{"compound": "Cs2PdSb2", "space_group": "Cmcm", "method": "SG4", "E_form [eV atom⁻¹]": -0.5}
{"compound": "CaCoAuSiGe", "space_group": "Imm2", "system": "periodic 1/1 multilayer", "method": "r2SCAN", "E_form [eV atom⁻¹]": -0.4}
{"compound": "Au2Ga", "space_group": "Pnma", "method": "r2SCAN", "E_form [eV atom⁻¹]": -0.1}
{"compound": "BaMg3Ag2", "space_group": "P6/mmm", "method": "HSE06", "remark": "doubtful: it includes the strain energy of another functional's geometry", "E_form [eV atom⁻¹]": -0.2}
{"compound": "ScCo2Ga2", "space_group": "I4/mmm", "method": "PBEsol", "E_form [eV atom⁻¹]": -0.4}
{"compound": "InSnCu2", "space_group": "P-3m1", "system": "periodic 2/2 multilayer", "method": "PET-OMAD-S (machine-learned potential)", "E_form [eV atom⁻¹]": 0.0}
{"compound": "A15 Ta3Ge", "space_group": "Pm-3n", "method": "rSCAN", "remark": "doubtful: it includes the strain energy of another functional's geometry", "E_form [eV atom⁻¹]": -0.2}
{"compound": "YNi", "space_group": "P63/mmc", "method": "HSE06", "E_form [eV atom⁻¹]": -0.4}
{"compound": "CuInSeS", "space_group": "Pmm2", "system": "periodic 1/1 multilayer", "method": "PBEsol+D3(BJ)", "E_form [eV atom⁻¹]": -0.4}
{"compound": "B27-TiB", "method": "LAK", "remark": "doubtful: it includes the strain energy of another functional's geometry", "E_form [eV atom⁻¹]": -0.9, "measured": "formation enthalpy -38.3 kcal/mol, or -0.83 eV/atom (298 K, high-temperature equilibrium)"}
{"compound": "La4GePTe2", "space_group": "Cmmm", "method": "PBEsol", "E_form [eV atom⁻¹]": -1.4}
{"compound": "Zn4Ga2MgAl", "space_group": "C2/m", "system": "2 + 2 superlattice", "method": "MACE-MPA-0 (machine-learned potential)", "E_form [eV atom⁻¹]": 0.0}
{"compound": "BaSrZr2As4", "space_group": "P-3m1", "system": "periodic 2/2 multilayer", "method": "PBEsol", "E_form [eV atom⁻¹]": -1.1}
{"compound": "ZrS2", "space_group": "Fm-3m", "method": "MS-PBEl", "E_form [eV atom⁻¹]": -1.3, "measured": "ZrS2 (P-3m1): formation enthalpy -135.3 kcal/mol (298 K)"}
{"compound": "ordered HfI2.5Br0.5", "space_group": "Amm2", "method": "LDA", "remark": "doubtful: it includes the strain energy of another functional's geometry", "E_form [eV atom⁻¹]": -1.5}
{"compound": "Ta2Nb2FePt", "space_group": "Cmme", "system": "1 + 1 superlattice", "method": "PBEsol", "E_form [eV atom⁻¹]": -0.3}
{"compound": "RuBC", "space_group": "Pmm2", "system": "periodic 1/1 multilayer", "method": "HSE06", "remark": "doubtful: it includes the strain energy of another functional's geometry", "E_form [eV atom⁻¹]": 0.4}
{"compound": "BaCuAs", "space_group": "Cmcm", "method": "LDA", "remark": "doubtful: it includes the strain energy of another functional's geometry", "E_form [eV atom⁻¹]": -0.7}
{"compound": "Hf2OsAl3", "space_group": "P63/mmc", "method": "r2SCAN+SOC", "E_form [eV atom⁻¹]": -0.7}
{"compound": "MgSnSb2", "space_group": "I-42d", "method": "PBEsol", "E_form [eV atom⁻¹]": -0.1}
{"compound": "Na2SrCaSb2", "space_group": "P-4m2", "system": "periodic 3/3 multilayer", "method": "r2SCAN", "E_form [eV atom⁻¹]": -1.0}
{"compound": "SnZnS2", "system": "nanosheet", "method": "r2SCAN+rVV10", "E_form [eV atom⁻¹]": -0.5}
{"compound": "NiSi2", "space_group": "Fm-3m", "method": "HSE06", "E_form [eV atom⁻¹]": -0.4, "measured": "formation enthalpy -85.8 kJ/mol, or -0.296 eV/atom"}
{"compound": "TaNbGaC", "space_group": "Pm", "system": "periodic 1/1 multilayer", "method": "LAK", "remark": "doubtful: it includes the strain energy of another functional's geometry", "E_form [eV atom⁻¹]": -0.5}
{"compound": "TaIr3", "space_group": "P63/mmc", "method": "mBEEF", "E_form [eV atom⁻¹]": -0.7}
{"compound": "ScTlCu2O4", "space_group": "P-6m2", "system": "2 + 2 superlattice", "method": "PBEsol", "E_form [eV atom⁻¹]": -1.5}
{"compound": "IrRuO4", "space_group": "P21", "system": "2 + 2 superlattice", "method": "optB88-vdW", "remark": "doubtful: it includes the strain energy of another functional's geometry", "E_form [eV atom⁻¹]": -1.2}
{"compound": "Ca2Al4SnGe", "space_group": "Cmmm", "method": "vdW-DF2", "E_form [eV atom⁻¹]": -0.2}
{"compound": "FrCsPtH2", "space_group": "P4/mmm", "system": "periodic 2/2 multilayer", "method": "HSE06", "E_form [eV atom⁻¹]": -0.3}
{"compound": "LaZrP2", "space_group": "R-3m", "method": "r2SCAN", "E_form [eV atom⁻¹]": -1.7}
{"compound": "CuPtAl3", "space_group": "P2/m", "system": "periodic 1/1 multilayer", "method": "OFR2", "remark": "doubtful: it includes the strain energy of another functional's geometry", "E_form [eV atom⁻¹]": -0.6}
{"compound": "Zr2WGe2", "space_group": "P4/mbm", "method": "PBEsol", "E_form [eV atom⁻¹]": -0.7}